Relaxed structures from a DFT study of a regular Si-N bond near the interface of Si3N4 on the polar faces of Al0.25Ga0.75N

They can include metastable forms and reference structures, such as a clean host or a free molecule. Learned potentials proposed many of the starting structures, and made any amorphous part.

A reaction's end (Al20FGa55H22N146Si50), relaxed in HSE06:
294
Lattice="11.4786 0 0 -0.4415 11.4701 0 -0.3003 -0.2072 23.7841" pbc="T T T"
H 7.443 10.355 0.053
N 0.063 6.642 0.539
N 9.194 4.459 0.684
N 7.025 2.019 0.844
N 0.731 3.505 0.824
N 6.151 5.091 0.795
N 4.336 11.091 0.798
N 1.664 0.504 0.937
N 10.164 1.245 0.872
N 3.977 2.747 0.937
N 8.341 7.428 0.937
N 5.264 8.071 0.94
N 2.137 8.943 0.864
N 10.579 9.741 0.879
N 3.127 5.829 0.952
N 7.506 10.452 1.054
Ga 8.798 2.487 1.316
Ga 2.591 4.108 1.412
Ga 10.968 4.895 1.418
Ga 1.811 7.076 1.375
Ga 10.176 7.906 1.351
Al 0.857 10.253 1.437
Ga 6.579 0.307 1.457
Ga 3.408 0.925 1.473
Al 0.358 1.699 1.495
Ga 5.805 3.262 1.51
Ga 7.891 5.63 1.481
Al 4.79 6.296 1.472
Ga 3.921 9.351 1.525
Al 9.27 11.034 1.46
Ga 7.01 8.669 1.569
N 8.791 2.555 3.349
N 10.986 4.86 3.329
N 10.134 7.863 3.313
N 0.887 10.118 3.344
N 6.551 0.227 3.407
N 3.517 0.973 3.411
N 0.408 1.774 3.383
N 5.702 3.357 3.435
N 2.593 4.074 3.382
N 7.856 5.583 3.4
N 4.845 6.347 3.39
N 1.754 7.134 3.374
N 3.917 9.342 3.445
N 9.237 10.928 3.359
N 6.963 8.631 3.477
Al 3.059 5.843 3.92
Ga 1.722 0.468 3.986
Ga 10.11 1.266 3.976
Ga 7.025 2.03 3.993
Ga 3.922 2.785 3.998
Ga 0.836 3.549 4
Ga 9.221 4.313 3.995
Al 6.119 5.095 4.014
Ga -0.011 6.623 4.005
Ga 8.359 7.375 4.002
Al 5.233 8.095 4.033
Al 2.156 8.876 4.008
Ga 10.577 9.662 3.974
Ga 7.464 10.445 4.024
Ga 4.371 11.163 4.06
N 1.719 0.468 5.941
N 10.114 1.241 5.938
N 3.908 2.766 5.942
N 9.271 4.322 5.942
N 6.126 5.065 5.892
N 3.014 5.852 5.852
N 8.355 7.379 5.936
N 5.207 8.14 5.911
N 2.179 8.862 5.91
N 10.564 9.659 5.92
N 6.998 1.966 5.954
N 0.796 3.563 5.95
N -0.014 6.57 5.955
N 7.431 10.464 5.968
N 4.383 11.141 6.008
Ga 8.778 2.512 6.538
Ga 2.587 4.065 6.541
Al 11.002 4.816 6.546
Ga 7.892 5.578 6.521
Ga 4.784 6.334 6.529
Al 1.738 7.102 6.497
Ga 6.988 8.652 6.528
Al 3.909 9.375 6.535
Al 6.559 0.221 6.565
Ga 3.476 0.98 6.589
Ga 0.401 1.752 6.578
Ga 5.68 3.275 6.55
Ga 10.133 7.883 6.555
Ga 0.853 10.153 6.58
Ga 9.229 10.926 6.562
N 11.006 4.795 8.438
N 1.738 7.095 8.386
N 3.934 9.331 8.423
N 6.542 0.215 8.462
N 3.438 1.007 8.546
N 0.431 1.704 8.549
N 8.765 2.506 8.479
N 5.638 3.29 8.505
N 2.624 4.011 8.498
N 7.836 5.561 8.452
N 4.834 6.318 8.486
N 10.117 7.912 8.493
N 6.954 8.625 8.468
N 0.861 10.193 8.546
N 9.222 10.914 8.514
Ga 9.209 4.316 9.032
Ga -0.026 6.605 9.034
Ga 8.324 7.363 9.029
Al 5.231 8.09 9.039
Ga 10.098 1.236 9.115
Ga 6.984 2.001 9.098
Al 3.909 2.762 9.119
Ga 0.856 3.518 9.142
Al 6.115 5.036 9.058
Ga 3.031 5.817 9.098
Ga 2.168 8.853 9.113
Ga 7.436 10.408 9.094
Ga 4.317 11.132 9.078
Al 1.731 0.458 9.182
Ga 10.571 9.695 9.202
N 6.133 4.994 10.949
N 8.346 7.379 10.935
N 5.214 8.076 10.924
N 3.908 2.761 11.016
N 9.199 4.312 10.95
N 2.97 5.834 11.043
N -0.015 6.636 10.955
N 4.263 11.037 11.016
N 1.698 0.451 11.107
N 10.071 1.29 11.056
N 7.032 1.97 11.065
N 0.825 3.492 11.137
N 2.186 8.791 11.072
N 7.431 10.402 11.052
N 10.564 9.751 11.218
Ga 10.969 4.858 11.521
Ga 6.466 0.156 11.594
Al 0.354 1.704 11.646
Al 8.78 2.575 11.552
Ga 5.675 3.225 11.637
Ga 7.864 5.614 11.578
Ga 4.787 6.261 11.559
Ga 10.101 7.896 11.604
Ga 6.982 8.59 11.568
Al 3.928 9.253 11.608
Ga 3.488 0.963 11.713
Al 1.672 7.061 11.671
Ga 9.129 11.02 11.749
Ga 2.609 4.053 11.786
Ga 0.956 10.105 11.849
H 0.22 1.507 13.223
H 3.766 1.139 13.302
N 6.075 -0.011 13.423
N 8.893 2.942 13.351
N 10.783 5.177 13.445
N 8.068 5.757 13.493
N 5.017 6.076 13.453
N 1.385 7.13 13.541
N 9.983 7.794 13.493
N 6.97 8.264 13.453
N 4.064 8.648 13.55
N 5.571 3.125 13.739
N 2.958 4.265 13.66
N 8.988 -0.018 13.776
N 1.645 9.805 13.763
H -0.026 4.518 13.864
Si 9.134 4.546 13.914
H 4.262 9.582 13.941
H 6.542 3.368 13.956
Si 8.385 7.395 13.997
Si 5.484 7.586 14.035
Si -0.224 6.816 14.097
Si 4.554 4.635 14.221
H 0.469 2.659 14.251
Si 2.395 8.306 14.299
H 9.305 10.966 14.308
Si 5.58 1.329 14.435
Si 8.808 1.707 14.51
Si 6.934 11.168 14.484
N 0.569 3.371 14.984
Si 0.966 10.582 15.04
N 7.245 1.367 15.135
Si 2.181 3.896 15.12
N 1.573 0.786 15.307
N 10.724 10.606 15.357
N 10.117 1.816 15.631
N 9.192 4.279 15.581
N 3.366 2.738 15.717
N 5.659 7.629 15.746
N 8.438 7.833 15.702
N 4.639 0.461 15.764
N -0.394 6.759 15.842
N 6.566 10.159 15.79
Si -0.082 0.777 15.939
Si 10.619 3.426 15.977
N 4.692 4.831 15.959
N 2.791 8.018 16
Si 3.021 1.177 16.145
H 9.049 5.078 16.183
N 1.946 5.241 16.244
Si 7.001 8.559 16.276
Si 9.797 7.553 16.706
Si 4.352 7.916 16.748
N 1.284 10.017 16.7
Si 4.521 3.343 16.848
Si 5.229 10.853 16.764
H 6.37 2.025 16.917
Si 0.487 5.732 16.98
Si -0.388 10.176 17.001
Si 3.425 5.386 17.065
N 11.07 4.202 17.414
Si 2.48 9.143 17.433
N 4.206 9.564 17.371
N -0.191 0.304 17.634
N 5.668 2.356 17.582
H 6.785 6.074 17.677
N 10.311 8.899 17.694
N 2.565 1.351 17.799
N 9.391 6.418 17.911
N 6.765 0.107 18.017
H 8.579 2.292 18.035
N 4.021 6.7 17.965
N 6.993 8.725 17.99
N 3.476 3.995 18.071
H 1.983 0.614 18.163
N 0.592 6.718 18.424
N 9.45 2.236 18.551
Si 7.908 6.03 18.625
Si 7.283 10.324 18.667
Si 10.149 0.703 18.843
Si 2.7 2.711 18.835
Si 9.983 3.891 18.781
Si 5.872 1.292 19.023
N 8.905 10.64 19.124
N 8.329 4.471 19.17
Si 10.554 6.479 19.202
N 2.08 8.83 19.187
Si 10.084 9.297 19.379
Si 6.464 8.119 19.578
Si 4.247 6.276 19.684
N 4.95 -0.049 19.845
Si 1.58 7.234 19.777
N 1.348 2.991 19.921
N 10.896 4.912 19.874
N 3.864 2.291 20
N 5.408 4.926 20.011
N 2.532 5.831 20.145
N 7.495 6.881 20.088
N 9.896 7.779 20.108
N 4.865 7.929 20.143
N 6.437 2.511 20.209
N 6.628 9.759 20.159
Si 7.109 4.1 20.279
N 2.098 0.327 20.423
N 10.76 1.014 20.401
N -0.067 9.91 20.358
Si 1.692 10.054 20.423
Si 1.071 4.616 20.487
Si 4.948 3.378 20.614
Si 3.743 0.743 20.715
Si 0.876 1.494 20.697
Si 4.783 9.763 20.662
H -0.465 10.735 20.797
Si 8.709 7.389 21.293
H 0.073 8.127 21.33
N 0.671 7.303 21.387
N 3.138 9.926 21.534
Si 7.3 10.101 21.747
Si 9.965 1.325 21.947
N 8.548 0.252 22.026
N 7.345 4.451 21.999
N 8.225 8.752 22.149
N 0.659 4.69 22.187
N 9.55 6.06 22.205
N 9.876 3.061 22.308
N 4.765 3.657 22.299
N 5.566 10.167 22.258
N 4.112 0.944 22.383
N 0.347 1.573 22.412
H 5.449 6.225 22.433
F 2.393 2.852 22.487
Si -0.176 6.188 22.513
H 7.865 0.782 22.576
Si 8.896 4.462 22.691
Si 5.854 4.859 22.822
Si 4.095 10.824 22.838
Si 0.058 3.247 22.916
Si 3.853 2.468 23.039
H 0.884 0.997 23.118
H 1.914 8.729 23.629
H 10.182 9.551 23.645
H 7.989 7.373 23.709
H 4.996 7.915 23.705
